Simulation summary

SrAg7Zn5 [C2] by HSE06 hybrid DFT -> DOS near E_F (about ±0.4 eV) 0.295 states/eV per atom
Au-Ag compound Au4Ag [I4/m], substitutional Zn impurity at the Ag site (Zn_Ag), Zn doping level: 25% by HSE06 hybrid DFT -> DOS near E_F (about ±0.4 eV) 0.244 states/eV per atom
RhPt8 [I4/mmm] by HISS -> DOS near E_F (about ±0.4 eV) 1.128 states/eV per atom
Zr3TiTe8 (zirconium titanium telluride) [R-3m] by r2SCAN+D3(BJ) -> DOS near E_F (about ±0.4 eV) 0.292 states/eV per atom
TiNbGaC [P63mc], Al substituting for Ga, 12.5% Al by rev-vdW-DF2 -> DOS near E_F (about ±0.4 eV) 0.342 states/eV per atom
GdNi2O4 (gadolinium nickel oxide) [I4_1/a], substitutional Zn impurity at the Ni site (Zn_Ni), 1-in-8 replacement by GGA-PBEsol -> DOS near E_F (about ±0.4 eV) 0.638 states/eV per atom, spin polarization ratio near the Fermi energy -44.25 %, total magnetic moment per cell 31.99 μ_B, highest spin moment of any atom 6.864 μ_B
SrRh2P2 [I4/mmm] by r2SCAN meta-GGA -> DOS near E_F (about ±0.4 eV) 0.634 states/eV per atom
Ca-Cu-In compound Ca5Cu2In [Fmmm], substitutional Mg impurity at the In site (Mg_In), 1-in-4 replacement by r2SCAN meta-GGA -> DOS near E_F (about ±0.4 eV) 0.637 states/eV per atom
NaCl-type ScSe by r2SCAN+rVV10 -> DOS near E_F (about ±0.4 eV) 0.632 states/eV per atom
GaAl3Rh8Fe2Ag2 [I4/mmm] by HSE06 hybrid DFT -> DOS near E_F (about ±0.4 eV) 0.253 states/eV per atom, spin polarization ratio near the Fermi energy -29.40 %, highest spin moment of any atom 3.692 μ_B
MoIr2Co [Cmcm] by r2SCAN-L -> DOS near E_F (about ±0.4 eV) 0.869 states/eV per atom
Cu4La2GeP3 [P-4m2] by r2SCAN meta-GGA -> DOS near E_F (about ±0.4 eV) 0.162 states/eV per atom
Ta4Hf2SiGe3 [Amm2] by r2SCAN meta-GGA -> DOS near E_F (about ±0.4 eV) 0.291 states/eV per atom, Hill-averaged shear modulus G_H 115.1 GPa, VRH Young's modulus 286.6 GPa, mixing enthalpy with respect to P4/mbm HfTa2Si2 and P4/mbm HfTa2Ge2 -0.354 meV atom⁻¹, polycrystalline Poisson's ratio ν (Hill average) 0.245, polycrystalline P-wave velocity 5.110 km s⁻¹
TiNi2Cu [P4/mmm], neutral Ni-on-Cu antisite, 32-atom cell by TM -> DOS near E_F (about ±0.4 eV) 0.498 states/eV per atom
Sn2NbZrTe7Se [Pm] by r2SCAN+D3(BJ) -> DOS near E_F (about ±0.4 eV) 0.373 states/eV per atom, mixing enthalpy with respect to Pm ZrNbSn2Te8 and Pm ZrNbSn2Se8 -11.44 meV atom⁻¹
Co-Pt-Ni compound Co2Pt2Ni7 [C2/m] by optPBE-vdW -> DOS near E_F (about ±0.4 eV) 1.375 states/eV per atom, spin polarization ratio near the Fermi energy -52.31 %, highest spin moment of any atom 1.736 μ_B
HfZr2Ti5N8 (hafnium zirconium titanium nitride) [R3m] by HISS -> DOS near E_F (about ±0.4 eV) 0.302 states/eV per atom
modified-fluorite RuO2, substitutional Si impurity at the O site (Si_O), Si doping level: 3.12% by r2SCAN meta-GGA -> DOS near E_F (about ±0.4 eV) 0.506 states/eV per atom
Sc2AgSi2 (scandium silver silicide) [P4/mbm], neutral Xe interstitial (Xe_i), calculated in a cell of 30 atoms by r2SCAN meta-GGA -> DOS near E_F (about ±0.4 eV) 0.376 states/eV per atom
Ti2Hf2MoC5 (titanium hafnium molybdenum carbide) [R-3m], neutral B interstitial (B_i), calculated in a cell of 40 atoms by r2SCAN+SOC -> DOS near E_F (about ±0.4 eV) 0.260 states/eV per atom
NiZrGeAs [P4/nmm] by r2SCAN+rVV10 -> DOS near E_F (about ±0.4 eV) 0.627 states/eV per atom
Pd2BiTe3 [P-3m1], I substituting for Te, 1 in 18 by r2SCAN+SOC -> DOS near E_F (about ±0.4 eV) 0.458 states/eV per atom
Mg-Pt-Ga compound MgPt2Ga [I4/mmm], substitutional Li impurity at the Mg site (Li_Mg), 1-in-8 replacement by mBEEF -> DOS near E_F (about ±0.4 eV) 0.221 states/eV per atom
BaCaIr2N2 (barium calcium iridium nitride) [P-4m2], neutral native N interstitial (N_i), calculated in a cell of 24 atoms by v2-sregTM (remark: doubtful) -> DOS near E_F (about ±0.4 eV) 0.331 states/eV per atom
Y-Ir-In compound Y3Ir2In4 [P-6] by rVV10 -> DOS near E_F (about ±0.4 eV) 0.581 states/eV per atom
Co-Cu-Sn compound Co2CuSn4 [C2/m] by GGA-PBEsol -> DOS near E_F (about ±0.4 eV) 0.607 states/eV per atom
Ta-W-Mo compound Ta3W3Mo [Cm] by BEEF-vdW -> DOS near E_F (about ±0.4 eV) 0.651 states/eV per atom
Nb-Mo compound Nb3Mo4 [R-3] by HSE06 hybrid DFT -> DOS near E_F (about ±0.4 eV) 0.515 states/eV per atom
Ta6VC7 (tantalum vanadium carbide) [R-3m], substitutional W impurity at the Ta site (W_Ta) (site 1 of 3), W doping level: 5.56% by rVV10 -> DOS near E_F (about ±0.4 eV) 0.369 states/eV per atom
G-phase Al12Mn by SCAN+rVV10 -> DOS near E_F (about ±0.4 eV) 0.267 states/eV per atom
Yb-Zn compound YbZn11 [I4_1/amd], substitutional Au impurity at the Zn site (Au_Zn) (site 1 of 3), 1-in-22 replacement by GGA-PBEsol (remark: doubtful: the average over energy may be far from the value at the Fermi level itself, and can even change the other way) -> DOS near E_F (about ±0.4 eV) 1.123 states/eV per atom
Ti2V3Fe [R-3m], W substituting for Ti, 1 in 8 by r2SCAN+rVV10 -> DOS near E_F (about ±0.4 eV) 0.740 states/eV per atom